| Formula | Space group | Theory | m_net per magnetic atom (spins free to rotate) [μB] |
|---|---|---|---|
| LaFeO3 | Cmcm | DFT-r2SCAN | 0.00 |
| bixbyite-type Fe2O3 | - | r2SCAN+U | 0.00 |
| Sr2AlRuO6 | Fm-3m | DFT-r2SCAN | 0.00 |
| Ti2VO5 | C2/c | r2SCAN+U | 0.00 |
| triclinic Fe7O8 | P-1 | r2SCAN+U | 0.00 |
| garnet-type Mn3Cr2Ge3O12 | - | r2SCAN+U | 4.20 |
| monoclinic NaIn4Ru3O14 | C2 | DFT-r2SCAN | 0.00 |
| Mo3TcO11 | Cm | r2SCAN+U | 0.00 |
| MnAlSiPS3 | P3m1 | r2SCAN+rVV10 | 0.00 |
| rhombohedral Ca4Ru3SbO14 | R-3m | DFT-r2SCAN | 0.00 |
| rhombohedral NaCuO2 | R-3m | r2SCAN+U | 0.00 |
| rhombohedral MnPdF4 | R-3 | r2SCAN+U | 1.17 |